When Sb cluster with 3 atoms on Ir(111) (most favorable stacked or standing-up configuration) is calculated with r²SCAN+rVV10, the shortest Sb-Sb distance within the cluster is 2.76 Å, the shortest distance to a surface Ir atom is 2.60 Å, the net Bader charge on the cluster is 0.92 e, the net Hirshfeld spin moment on the cluster is 0.0 μB and the adhesion energy against the free cluster frozen in this shape (positive if bound) is 6.40 eV.
When the gas-phase formation of Rh(OH)2Cl and HCl from Rh(OH)Cl2 and H2O by protonolysis is calculated with CCSD(T)//ωB97X-D3(BJ) (remark: the same calculation in ωB97M-V missed its lab check on transition metals' reaction enthalpies; a ground state's spin is unsure), the reaction enthalpy at 298 K is 43.6 kJ/mol.
When oxygen vacancy with incorporated sulfur near the interface between amorphous HfO2 and the amorphous InGaZn4O7 beneath it (in the amorphous HfO2, 0.2 Å away from interface 1) is calculated with HSE (remark: one site in one model; one charge is only metastable; the defect moves or rebonds away from this site; includes a wider rearrangement of the stack; its depth differs with its charge; this method missed its lab check), the transition level above valence band of amorphous InGaZn4O7 (+4/+3) is 3.20 eV.
When Na migration by the vacancy mechanism in TaN [P-62m] (on Ta's site, paired with a vacancy of Ta) is calculated with r²SCAN, the Bader charge of Na (in the lowest state) is 0.82 e, the magnetic moment of Na (in the lowest state) is 0 μB, the relaxation volume (in the lowest state) is -2.2 Å³, the shortest Na-N distance (in the lowest state) is 2.24 Å and the shortest Na-Ta distance (in the lowest state) is 2.87 Å.
When the Li(i) defect in cubic C (carbon) [#227] (neutral charge state with 1 unpaired electron) is calculated with r²SCAN, the distance from Li to C (the nearest C) is 1.62 Å, the stretching force constant between Li and C (the nearest C) is 17.0 eV/Å², the distance from Li to C (the 2nd nearest C) is 1.64 Å, the stretching force constant between Li and C (the 2nd nearest C) is 16.3 eV/Å², the distance from Li to C (the 3rd to 4th nearest C) is 1.69 Å and the stretching force constant between Li and C (the 3rd to 4th nearest C) is 12.7 eV/Å².
When the H(i)-Zr(Al) associate in alpha-aluminum(III) oxide [#167] (charge -2, spin 1, about C3 symmetry, nucleus: Al with 6 O at 1.84 to 1.98 Å, 4.77 Å from the atom with the most spin, mean of 3 alike) is calculated with HSE, the net spin on the atom (in its Voronoi cell) is 0.002 electrons, the net s spin on the atom (in its PAW sphere) is 0.001 electrons and the net p spin on the atom (in its PAW sphere) is 0.001 electrons.
We ran G0W0@ωB97X-D3(BJ)//ωB97X-D3(BJ) on gaseous Si(nPr)F3 (name: trifluoro(propyl)silane) and found that its binding energy of occupied level 13 (counted from the highest, with levels of like energy grouped) is 19.9 eV.
We ran r²SCAN + one-dimensional multiphonon theory with HSE06 coupling on the H(i)-Al(Si) associate in low quartz (silicon(IV) oxide) (net magnetization 1 μB (q = -1), 0 μB (q = -2)) (remark: one charge is never the lowest (negative U); the pair isn't bound at some charges; one vibration describes it poorly; the repulsion is overstated; depends on where the coupling is taken; such values missed their lab check badly, and real capture can be far faster) and found that its direct multiphonon capture cross-section at 300 K (electron capture at charge -1) is 6.4e-22 cm².
When the Mn(Ga)-In(Ga) associate in hexagonal gallium mononitride (charge 0, spin 2, about Cs symmetry, nucleus: Mn with 4 N at 1.92 to 2.03 Å, part of the defect and with the most spin) is calculated with DD-PBE0 on HSE06 geometries (remark: not checked against measurements), the quadrupole coupling eQVzz/h of ⁵⁵Mn is 52.0 MHz.
When an O atom (bonded to 2 In and 1 Zn at 1.98 to 2.11 Å) in amorphous In-Ga-Zn-O (In:Ga:Zn = 4:1:1) (no defects, quench #7) is calculated with r²SCAN with semicore states (remark: such values missed their lab check; a learned potential made the glass), the quadrupole coupling C_Q of ¹⁷O is 5.37 MHz.
When Pt_3 supported on the 0.5 ML (2×1) phase of O chemisorbed in the threefold hollows of W(110) (most favorable stacked or standing-up configuration) is calculated with r²SCAN+rVV10, the shortest Pt-Pt distance within the cluster is 2.48 Å, the shortest distance to a surface W atom is 2.50 Å, the net Bader charge on the cluster is -1.21 e, the net Hirshfeld spin moment on the cluster is 0.0 μB and the adhesion energy against the free cluster frozen in this shape (positive if bound) is 9.07 eV.
We ran r²SCAN on an O atom (bonded to 1 In and 2 Ga; 3.53 Å from the defect) at interstitial H (charge +1; as a hydroxyl; nearest metals Ga at 2.4 Å, Ga at 2.7 Å, Ga at 2.7 Å, Ga at 3.4 Å and In at 3.5 Å) in amorphous In-Ga-Zn-O (In:Ga:Zn = 2:3:1) (remark: such values missed their lab check; a learned potential made the glass) and found that its quadrupole coupling C_Q of ¹⁷O is 5.13 MHz and its field-gradient asymmetry η is 0.27.
We ran r²SCAN on the Vac(In)-Si(In) associate in bixbyite diindium trioxide [#206] (charge -2, C1 symmetry, local vibrational mode: the 3rd highest of 4) and found that its share of the mode's kinetic energy (on the defect's Si) is 0.35, its share of the mode's kinetic energy (on an O 1.68 Å from the defect's Si, the highest in share of 3 such) is 0.30, its share of the mode's kinetic energy (on an O 1.68 Å from the defect's Si, the 2nd highest in share of 3 such) is 0.18, its share of the mode's kinetic energy (on an O 1.68 Å from the defect's Si, the 3rd highest in share of 3 such) is 0.11 and its angle of the motion from a ⟨111⟩ direction (for the defect's Si) is 21 degrees.
We ran r²SCAN+rVV10 on initially clean Si(100)-p(2×2) with buckled dimers after adsorption of 6.8 HBr molecules per nm² (1.18 nm² surface cell) (remark: a rebuilt layer, which a real surface needn't reach) and found that its number of broken back bonds in the cell is 6.
When Y on Ga's site in zinc-blende GaSb [F-43m] (neutral, Y relaxed off the site, like an interstitial beside a vacancy, 1e20 defects/cm³) is calculated with r²SCAN + T-matrix and Boltzmann transport (remark: this method missed its lab check), the lattice thermal conductivity at 300 K (with only the defect's mass change) is 35.2 W/(m K) and the lattice thermal conductivity at 300 K (with only the defect's force-constant change) is 11.0 W/(m K).
We ran RPBE on a single Hf adatom at a close-packed step of Nb(110) (remark: the same calculation in r2SCAN+rVV10 missed its lab check on barriers; the slab's magnetism may be an artefact) and found that its hopping barrier on the upper terrace is 0.209 eV, its hopping barrier along the step's foot is 0.327 eV, its barrier for descending the step by a hop, from its upper edge is 1.346 eV, its Ehrlich-Schwoebel barrier by a hop (descent saddle less terrace saddle) is 1.090 eV, its barrier for descending the step by exchange, from its upper edge is 0.510 eV and its Ehrlich-Schwoebel barrier by exchange (descent saddle less terrace saddle) is 0.253 eV.